With PBEsol, we obtain for Ce<sub>2</sub>HfN<sub>2</sub>S<sub>2</sub> (I4/mmm, No. 139) an E<sub>f</sub> of -1.85 eV per atom.

With MS1, we obtain for Cs<sub>2</sub>IrF<sub>5</sub> (P4/mmm, No. 123) (remark: doubtful: it includes the strain energy of another functional's geometry) an E<sub>f</sub> of -2.05 eV per atom.

Calculations on HfTiV2Si4 (Pmmm) with r2SCAN+SOC yield an E<sub>f</sub> of -0.36 eV per atom.

Calculations on ZrSnS<sub>2</sub>Se<sub>2</sub> (Cm, No. 8) with r²SCAN yield an E<sub>f</sub> of -1.01 eV per atom.

With rev-vdW-DF2, we obtain for CrOBrCl<sub>3</sub> (P1, No. 1) an E<sub>f</sub> of -0.96 eV per atom.

With r²SCAN, we obtain for Ba<sub>2</sub>Ag<sub>2</sub>ZrSe<sub>4</sub>S (Cm, No. 8) an E<sub>f</sub> of -1.50 eV per atom.

Calculations on LiNCO (R-3, No. 148) with rev-vdW-DF2 yield an E<sub>f</sub> of -0.32 eV per atom.

With r2SCAN+D3(BJ), we obtain for Cu<sub>2</sub>TiTe<sub>3</sub> (P2<sub>1</sub>/m, No. 11) (remark: doubtful: it includes the strain energy of another functional's geometry) an E<sub>f</sub> of -0.45 eV per atom.

With r²SCAN, we obtain for Pb<sub>4</sub>MgS<sub>3</sub>Se<sub>2</sub> (I4mm, No. 107) an E<sub>f</sub> of -0.80 eV per atom.

With PBEsol, we obtain for Si<sub>3</sub>Bi<sub>4</sub> (P-43m, No. 215) an E<sub>f</sub> of 0.31 eV per atom.

With PBEsol, we obtain for RuPd2NiSi4 (Pm) an E<sub>f</sub> of -0.62 eV per atom.

With r²SCAN, we obtain for AuSO<sub>4</sub> (I-4, No. 82) (remark: doubtful) an E<sub>f</sub> of -0.84 eV per atom.

With WC, we obtain for Zr<sub>2</sub>CoRh (Cmmm, No. 65) (remark: doubtful: it includes the strain energy of another functional's geometry) an E<sub>f</sub> of -0.52 eV per atom.

With PET-OMat-S (machine-learned potential), we obtain for TaNiPd (Pmmn) an E<sub>f</sub> of -0.37 eV per atom.

With RPA@PBEsol, we obtain for MoRhNi<sub>2</sub> (P4/mmm, No. 123) (remark: doubtful: it includes the strain energy of another functional's geometry) an E<sub>f</sub> of -0.01 eV per atom.

With BEEF-vdW, we obtain for La<sub>4</sub>PdCuZn<sub>2</sub> (P-6m2, No. 187) an E<sub>f</sub> of -0.32 eV per atom.